First-principles data

* Au₃CaGe [I4mm]: DFT (r2SCAN) real part of the dielectric function at 633 nm -6.7, Im(ε) at 633 nm 17
* PdRuScY [F-43m]: DFT (r2SCAN) real part of the dielectric function at 633 nm -6.4, Im(ε) at 633 nm 12
* Sn₂Pt₉Ta [P4/mmm]: DFT (r2SCAN) real part of the dielectric function at 633 nm 20, Im(ε) at 633 nm 33
* AlGa₆Pd [C2/m]: DFT (r2SCAN) real part of the dielectric function at 633 nm -18, Im(ε) at 633 nm 38